Simulation summary

Within TASK on r²SCAN geometries, Si-doped cubic BN (F-43m) with 1.56% of the B sites substituted (1.3×10²¹ cm⁻³) (neutral dopants in a periodic supercell, undoped r2SCAN lattice parameters, without SOC) (remark: not checked against measurements) is found to have a doped-to-undoped band velocity ratio at the Fermi surface, corrected for supercell band folding of 1, a fraction of spectral weight remaining in the unfolded band at the Fermi surface (FS) of 96 %, a Si contribution to the band at the Fermi level of 6.3 % and a site-projected band weight at the Fermi surface (replaced atom, before doping) of 0.9 %.
Within collision-limit rate theory on PBE0-D3(BJ)//ωB97X-D3(BJ), the homogeneous gas-phase protolytic reaction between Sn(CH3O)Cl and CH3OH producing Sn(CH3O)2 and HCl (remark: the same calculation in ωB97M-V missed its lab check on rates; no saddle was found, and the real rate may be far lower) is found to have a log10 of an upper bound on the high-pressure-limit rate coefficient in cm³ molecule⁻¹ s⁻¹ at 100 °C of -20.4, a log10 of an upper bound on the high-pressure-limit rate coefficient in cm³ molecule⁻¹ s⁻¹ at 200 °C of -18.3, a log10 of an upper bound on the high-pressure-limit rate coefficient in cm³ molecule⁻¹ s⁻¹ at 300 °C of -16.9 and a log10 of an upper bound on the high-pressure-limit rate coefficient in cm³ molecule⁻¹ s⁻¹ at 400 °C of -15.9.
Within PBEsol on r²SCAN geometries, amorphous BN (sp²-bonded) containing one interstitial Mo atom (in the 0 charge state, mean over the most stable site of each cell) (remark: not checked against measurements; the glass is a bond-switching model; an electronic state is unsure; the glass settled further in some cells) is found to have a formation energy in the Mo-rich limit (bulk Mo reference) of 2.53 eV and a solution energy relative to a free Mo atom of -4.59 eV.
Within BEEF-vdW on rescaled rev-vdW-DF2 geometries, outward hopping of O atoms at the CoSi2(110) surface with Co/Si termination (O coverage 9.9 nm⁻² (8 per cell), least strongly bound atom, lowest-energy site at depth 2.15–4.3 Å → lowest-energy subsurface site at depth ≤ 2.15 Å, others stay on the surface) (remark: not checked against measurements) is found to have a zero-point-exclusive overall barrier height of 0.65 eV.
Within r²SCAN, beryllium on the gallium site in zinc-blende GaSb (in the q = -1 charge state) (remark: such values missed their lab check, which had only other elements; one k-point can split like atoms by about 0.3 eV) is found to have an initial-state chemical shift of the Sb 3d binding energy with respect to the defect-free host, averaged over 4 atoms located 2.5 Å from the center of the defect of -0.39 eV and an initial-state chemical shift of the Ga 2p binding energy with respect to the defect-free host, averaged over 12 atoms located 4.3 Å from the center of the defect of -0.20 eV.
An O atom (bonded to 3 Ga and 1 Zn; 3.92 Å from the defect) at interstitial H (charge -1; as H on metal; nearest metals Ga at 1.6 Å, Zn at 1.9 Å, Ga at 3.0 Å, Ga at 3.2 Å and Ga at 3.2 Å) in amorphous Ga-Zn mixed oxide with a molar Ga-to-Zn ratio of 5:1 was studied in LAK on r²SCAN geometries (remark: such values missed their lab check; a learned potential made the glass; usually not the lowest form at this charge; the sign means little, as η is near 1), where its electric quadrupole coupling constant C_Q of the O-17 nucleus equals 1.65 MHz.
RhCl(PF3)2 adsorbed on Rh(211) precovered with 7.9 CH3 per nm² (1.78 nm² cell) was studied in RPBE//rev-vdW-DF2 (remark: the same calculation in rev-vdW-DF2 missed its lab check on clean surfaces; the layer rearranges into a higher form than its reference, and a lower one may exist; a pose with a barely broken bond is lower; an adsorbed state may be short-lived; a bond is so stretched that an adsorbate may be little more than its pieces; it may split as it lands; the search may have missed a lower arrangement of the layer), where its adsorption energy penalty vs. the clean surface (positive = weaker binding) equals 4.83 eV.
Within harmonic transition-state theory on rev-vdW-DF2, the reaction Ti(N(CH3)2)3(Cp)* → Ti(CH3NCH2)(N(CH3)2)2(Cp)* + H* on Si-terminated C54-TiSi2(111) precovered with 17.6 Ti per nm² (periodic surface cell of 1.82 square nanometres) (remark: this method missed its lab check on clean surfaces' barriers; the program warned about an electronic state; may be too fast, as any rise to the separated fragments isn't counted) is found to have a log10 of the reactive sticking probability at 300 °C of 0.0.
Within rev-vdW-DF2, Mo(C6H6)(CO)3 adsorbed on Mo(110) precovered with 9.1 O per nm² (1.75 nm² cell) is found to have a shortest adsorbate-surface Mo-Mo bond length of 2.82 Å, a d(C_ads–Mo_surf), shortest of 2.18 Å, a d(O_ads–Mo_surf), shortest of 2.14 Å, a max. Mo-C bond length (adsorbate) of 2.39 Å, a longest C–C bond in the adsorbed species of 1.42 Å and a max. C-O bond length (adsorbate) of 1.35 Å.
Within rev-vdW-DF2, the band of the Ge-O stretch of OH bonded to Ge (one mode per cell) at the reacting site before the step Ge-O-H* + Hf(NMe2)4 → Ge-O-Hf(NMe2)3* + HNMe2 (earlier: GeCl4 binds at O-H and loses Cl as HCl, then H2O replaces the grafted group's Cl with OH, releasing HCl (three times)) on α-cristobalite SiO2(101) with 4.9 single silanols per nm² (1.6 nm² cell) (remark: such values missed their lab check in r2SCAN+rVV10) is found to have a harmonic frequency of 694 cm^-1.
an excess oxygen atom in a-Ti60Ni40 (average of cells, highest saddle of the minimax percolating path) was studied in r²SCAN (remark: a learned potential made the glass), where its first-neighbour distance of O equals 1.90 Å and its number of nearest neighbours of O equals 4.
the gas-phase abstraction Ru(C2H5)Cp(CO)2 + Br → Ru(CH3CH)Cp(CO)2 + HBr was studied in ωB97M-V//ωB97X-D3(BJ) (remark: this method missed its lab check on transition metals' reaction enthalpies), where its ΔH_rxn at 298 K equals 45.8 kJ/mol, its ΔG_r at 1 bar and 100 °C equals 32.0 kJ/mol, its ΔG_r at 1 bar and 200 °C equals 28.2 kJ/mol, its ΔG_r at 1 bar and 300 °C equals 24.4 kJ/mol and its ΔG_r at 1 bar and 400 °C equals 20.6 kJ/mol.
Within r²SCAN+rVV10, B/Gd co-doped rocksalt AlN with 4.17% B and 4.17% Gd on the cation sites (unstressed, disorder represented by a single Al44B2Gd2N48 quasirandom cell) is found to have an average Bader charge of Al of 2.54 e, an average Bader charge of Gd of 1.89 e, an average Bader charge of B of 2.26 e and an average Bader charge of N of -2.50 e.
Bromine on the arsenic site in ordered AlSb0.5As0.5 [P-4m2, no. 115] (ordered phase of the alloy) was studied in DD-RSH-CAM (remark: a further charge may be stable), where its maximum stable charge state equals 2 e and its q_min (lowest stable charge state) equals 0.00 e.
Within HSE06 ΔSCF on r²SCAN geometries, an In atom (with a share of the trapped electrons; neighbours O at 2.12, 2.20, 2.34 and 2.50 Å; nearest metal Ga at 2.67 Å; 1.83 Å from the defect) at an O vacancy holding one H (charge -1; as H on metal; the missing O was bonded to 1 In, 1 Ga and 1 Zn; nearest metals Ga at 1.5 Å, In at 1.8 Å, Zn at 2.3 Å, In at 3.4 Å and Ga at 3.6 Å) in amorphous In-Ga-Zn oxide (In:Ga:Zn = 1:4:1) (remark: not checked against measurements; a learned potential made the glass; metals trap two of the electrons, and in HSE06 such forms are almost never as stable as charge +1; without the cell's charged background, about 0.2 eV higher per unit of positive charge) is found to have an E_B(In 3d) − ⟨E_B(In 3d, defect-free film)⟩ of -0.48 eV.
Tungsten on the tin site in rutile SnO2 (charge +1, spin 1/2, about D2h symmetry, nucleus: W with 6 O at 1.95 to 1.99 Å, part of the defect and with the most spin) was studied in HSE (remark: transition-metal guests' couplings missed their lab check; sensitive to the k-mesh; the orbital term is left out, and may be large; the isotropic part lacks core polarization; in a test radical the isotropic part was over 25% off the all-electron value), where its ¹⁸³W anisotropic HFCC (A∥ − A_iso)/2 equals -33.6 MHz.